Simulation summary

[r2SCAN] SrGaSn (#194), (10-14) slab (remark: on (10−14), O next to Sr, H to Ga and Sr): Ea(H2O* dissociation, r2SCAN) = 0.38 eV, energy of the H2O dissociation transition state with the r2SCAN functional = -0.403 eV
[G0W0 from r²SCAN (with r²SCAN's spin-orbit coupling added)] Bi3AsS6 (#11): calculated minimum direct band gap (G0W0+SOC) = 1.16 eV, calculated offset of the smallest direct gap above the band gap in G0W0 with SOC = 0.11 eV
[r2SCAN] ZnBeO2 (#33): density ρ = 4.89 g/cc, energy above the lowest-energy combination of other phases = 27 meV/atom, E_coh per atom = 4.99 eV/atom
[r2SCAN] Ca2Pd6P3 (#189), (11-20) slab: surface energy = 1.13 J m⁻²
[r2SCAN] Ag2SnTe2S (#36): density ρ = 5.70 g/cc, energy above the lowest-energy combination of other phases = 41 meV/atom, E_coh per atom = 2.94 eV/atom
[HSE06] Gd2Ti2O7 (Fd-3m): calculated minimum vertical gap between the valence and conduction bands = 4.49 eV [measured: band gap = 3.5 eV (cubic pyrochlore)]
[r²SCAN+rVV10] cubic perovskite barium plutonate: density ρ = 8.50 g/cc, energy above the lowest-energy combination of other phases = 47 meV/atom, E_coh per atom = 6.24 eV/atom [measured: density = 8.52 g/cm³ (cubic)]
[r²SCAN+rVV10] Nd3AgSiS7 (P63) (remark: 4f moments left out): net magnetic moment μ = 0.00 μ_B/atom
[r²SCAN+rVV10] La2YO3 (#164): orientationally averaged coefficient of linear thermal expansion αL at 300 K from fully quasiharmonic r²SCAN calculations = 10.3 ×10⁻⁶ K⁻¹, fraction of the positive contribution to thermal expansion canceled by modes with negative Grüneisen parameters at 300 K (r2SCAN) = 0.00 %
[HSEsol] Sr3Nb2O8 (R-3m): net magnetic moment μ = 0.00 μ_B/atom
[r²SCAN+rVV10] BaSn2O2(OH)2 (#11): bulk modulus B = 33 GPa
[r2SCAN] LaNi2Si (R-3m), (10-14) surface (remark: on (10−14), with the saddle 0.73 eV below the gas): kinetic barrier to dissociative adsorption of H2O gas with the r2SCAN meta-GGA = 0.00 eV